Computed values

We ran HSE06 hybrid DFT on extra O atom at an interstitial site near the amorphous Al2O3/amorphous InGa3Zn2O8 interface (2.9 Å into the amorphous Al2O3 from interface 2, bonded to 2 O at charge +2, bonded to 3 Al at charge -2) (remark: one site in one model; this method missed its lab check; includes rebonding) and found that its vertical level above valence band of amorphous InGa3Zn2O8 (charge +1 to 0) is 3.53 eV, its relaxation energy after the vertical transition (charge +1 to 0) is 1.92 eV and its mass-weighted displacement ΔQ between the charge states (+1/0) is 8.0 amu^½ Å.